DFT results

RPBE//r²SCAN+rVV10 predicts that a rearranged form of amorphous Si3N4 with NH2 and NH, after adsorbing 0.9 HF per nm² (1.16 nm² cell) (remark: a rebuilt layer, which a real surface needn't reach; one patch of a glass that a learned potential made) has a shift of the vacuum level from the unmodified surface (against the potential deep in the slab) of -0.17 eV.
PBEsol ΔSCF on r²SCAN+rVV10 geometries predicts that an O atom (bonded to C, and to Si and Co of the surface) of intact adsorbed HCHO on CoSi2(111) (bare, Si-Co-Si termination) (θ = 0.91 nm⁻²) (remark: its lab check passed, but had no case like this) has a core-level O 1s binding energy (from the Fermi level, calibrated to one measured line) of 531.67 eV.
r²SCAN+rVV10 gives the etch step (*Ge)2(*GeH)Si(OH) + H2O(g) → (*Ge)(*GeH)Si(OH)2 + *GeH (H2O breaking the Si-Ge back bond) on dimerized Si0.5Ge0.5(100)-(2×1) with all dimer atoms singly capped by hydrogen (Si site with initial bond lengths Si-O 1.66 Å and Si-Ge 2.39, 2.39, 2.46 Å, breaking the 2.39 Å bond, 1.22 nm² cell) (remark: not checked against measurements; one random arrangement of the alloy) an adsorption energy before reaction (negative if bound) of -0.54 eV, a reaction energy (from the separated reactants to the product) of -0.38 eV and a reaction energy (from the separated reactants to the product, at the best site found) of -0.44 eV.
rev-vdW-DF2 predicts that CH3C(CH)OH* → CH3C(CH)O* + H* on Mo(110) has a O-H distance in the transition state (breaking bond) of 1.29 Å, a magnitude of the transition state's imaginary frequency (rigid slab) of 1389 cm-1, a net Bader charge on the adsorbate in the transition state of -1.15 e and a zero-point correction to the forward barrier of -0.19 eV.
r²SCAN ΔSCF on r²SCAN+rVV10 geometries gives a Cl atom (bonded to Cl; accepting an H bond from O) of intact adsorbed Cl2 on hydroxylated (-111) surface of monoclinic HfO2 with 2.3 terminal and 2.3 bridging OH groups per nm² (θ = 0.76 nm⁻²) (remark: its lab check passed, but had no case like this; less sure, as electrons probably drifted into a level that the hole pulls down) a core-level Cl 2p3/2 binding energy (from the vacuum level of the adsorbate-free surface, calibrated to one measured line) of 204.58 eV.
CCSD(T)//PBE0-D3(BJ) predicts that the gas-phase reaction W(tBu)F5 → WF5 + tBu has a bond dissociation enthalpy at 298 K of 181.0 kJ/mol.
detailed balance with unit sticking on optB88-vdW//rev-vdW-DF2 predicts that CH2CHCHCH2 adsorbed on Ir(211) (remark: the same calculation in rev-vdW-DF2 missed its lab check on binding energies) has a log10 of the desorption rate constant in s⁻¹ (200 °C) of -16.0, a log10 of the desorption rate constant in s⁻¹ (300 °C) of -10.1 and a log10 of the desorption rate constant in s⁻¹ (400 °C) of -5.9.
r²SCAN + Landauer transport predicts that S substituting for Sc at the Σ3 (112)[1-10] symmetric tilt grain boundary in L12 Al3Sc (0.61 at/nm² of solute) (remark: this method missed its lab check on pure metals' clean boundaries; may not be converged) has a specific resistance added to the clean boundary's of 0.050 fΩ m², a specific resistance of 1.83 fΩ m², a mean electron reflection probability of 50.7 % and a Landauer conductance per area of 0.2773 ×10¹⁵ S/m².
r²SCAN+rVV10 gives an Al self-adatom on Al(111) with 25 at.% Si in the outermost layer (remark: this method missed its lab check on metal adatoms; the added element's arrangement is assumed) an adsorption energy from the free atom (negative if bound) of -3.068 eV.
ωB97M-V//PBE0-D3(BJ) predicts that the gas-phase reaction [Lu(OiPr)3]2 → 2 Lu(OiPr)3 (remark: not checked against measurements) has a dissociation enthalpy at 298 K of 317.0 kJ/mol, a Gibbs energy of reaction at 298 K and 1 bar of 233 kJ/mol, a Gibbs energy of reaction at 500 K and 1 bar of 174 kJ/mol and a Gibbs energy of reaction at 700 K and 1 bar of 115 kJ/mol.
rev-vdW-DF2 on r²SCAN+rVV10 geometries gives the reaction Si-O + H2O → Si-OH + H-O of one molecule with one Si-O bond in a-SiOₓ (x = 1.75, Si40O70 model) (3-bond average, typical sites) (remark: the same calculation in r2SCAN+rVV10 missed its lab check on reaction energies; the glass is a bond-switching model) a reaction energy (from the free gas and the empty glass, negative if favourable) of 0.71 eV.
r²SCAN+rVV10 predicts that the O adatom defect in free-standing monolayer InSe (remark: the same atoms are lower as another defect; such values missed their lab check) has a transition level above valence band (+2/+1) of -1.02 eV, a transition level below conduction band (+2/+1) of 3.09 eV, a transition level relative to the vacuum level (+2/+1) of -7.29 eV, a transition level above valence band (+1/0) of -0.29 eV, a transition level below conduction band (+1/0) of 2.36 eV and a transition level relative to the vacuum level (+1/0) of -6.56 eV.
DFT (r2SCAN) predicts that Si on Ge's site next to interstitial H in rutile GeO2 (space group P42/mnm) (charge +1) has a Bader charge of O (one atom 1.1 Å from the defect's centre) of -1.35 e, a Bader charge of O (mean over 2 atoms 1.7 Å from the defect's centre) of -1.41 e, a Bader charge of O (mean over 2 atoms 2.3 Å from the defect's centre) of -1.41 e, a Bader charge of O (one atom 2.5 Å from the defect's centre) of -1.30 e, a Bader charge of O (one atom 2.7 Å from the defect's centre) of -1.43 e and a Bader charge of Ge (mean over 2 atoms 2.9 Å from the defect's centre) of 2.57 e.
r²SCAN on r²SCAN+rVV10 geometries predicts that a Cl atom (bonded to B; one of 3 alike) of intact adsorbed BCl3 on α-cristobalite SiO2(101) surface with 2.4 OSi(CH3)3 and 2.4 OH groups per nm² (θ = 0.61 nm⁻²) (remark: one of several forms of this termination; at best metastable, as a reacted form is lower) has a Bader charge of Cl (ground state) of -0.71 e, a Bader charge of Cl (with the core hole, counting its charge) of 0.03 e, an adsorbate's gain of Bader electrons with the core hole (which overstates the charge transfer) of 0.12 and a range of the initial-state Cl 2p3/2 shifts over the like atoms (highest less lowest) of 0.07 eV.
rev-vdW-DF2 gives atomic H adsorbed on bare cubic TaN(100), distorted (θ = 0.65 nm⁻²) (remark: distant slab atoms move, so it may depend on the cell's size; the thin slab distorts; the surface is metastable, as it has a lower form) a shortest bond from adsorbate H to surface Ta of 1.80 Å.
DFT (r2SCAN) predicts that the 15 non-hydroxyl O atoms (those within 4 Å of the defect) at interstitial H (charge +1; as a hydroxyl; nearest metals Ga at 2.5 Å, Ga at 2.6 Å, Ga at 2.9 Å, Ga at 3.0 Å and Ga at 3.3 Å) in Ga2O3 with an amorphous structure (remark: not checked against measurements; a learned potential made the glass; without the cell's charged background, about 0.2 eV higher per unit of positive charge) has a mean initial-state O 1s binding-energy shift (relative to the same atoms without the defect) of 0.16 eV.